Simulation summary

- rhombohedral VMn3Te8 in R-3m: PBEsol+DMFT maximum dynamically screened moment of a d shell in the paramagnetic state 3.123 Bohr magnetons, max. d-shell μ_inst 3.350 Bohr magnetons